First-principles data

We ran r²SCAN on a dilute In dopant in ZrTiN₂ [No. 166] and found that its ΔH_sol(In) is 2.20 eV, its enthalpy of solution of In at saturation is 2.20 eV and its lattice volume change per dissolved indium atom is 1.5 Å³. When a dilute In dopant in Ta₃B₂ [No. 127] is calculated with r²SCAN, the ΔH_sol(In) is 2.30 eV, the enthalpy of solution of In at saturation is 2.30 eV and the lattice volume change per dissolved indium atom is 2.1 Å³. When a dilute In solute in ZrTa2N [P4/nmm] is calculated with r²SCAN, the ΔH_sol(In) is 0.78 eV, the enthalpy of solution of In at saturation is 1.06 eV and the lattice volume change per dissolved indium atom is 2.7 Å³. When a dilute In dopant in FeGe (iron germanide) [No. 12] is calculated with r²SCAN, the ΔH_sol(In) is 0.36 eV, the enthalpy of solution of In at saturation is 0.36 eV and the lattice volume change per dissolved indium atom is 7.1 Å³. We ran r²SCAN on a dilute In dopant in orthorhombic Y₃Ge₅ and found that its ΔH_sol(In) is 0.52 eV, its enthalpy of solution of In at saturation is 0.54 eV and its lattice volume change per dissolved indium atom is 7.3 Å³. When a dilute In solute in Zr4BN3 [Pm-3m] is calculated with r²SCAN, the ΔH_sol(In) is 4.46 eV, the enthalpy of solution of In at saturation is 5.15 eV and the lattice volume change per dissolved indium atom is 2.6 Å³. We ran r²SCAN on a dilute In solute in TaNb3C4 [Cmmm] and found that its ΔH_sol(In) is 3.58 eV, its enthalpy of solution of In at saturation is 3.58 eV and its lattice volume change per dissolved indium atom is 4.1 Å³. We ran r²SCAN on a dilute In solute in Ti2Ge3Si [Pmma] and found that its ΔH_sol(In) is 0.45 eV, its enthalpy of solution of In at saturation is 0.45 eV and its lattice volume change per dissolved indium atom is 8.9 Å³. When a dilute In dopant in Ti₃SiN [No. 63] is calculated with r²SCAN, the ΔH_sol(In) is 0.05 eV, the enthalpy of solution of In at saturation is 0.61 eV and the lattice volume change per dissolved indium atom is 8.6 Å³.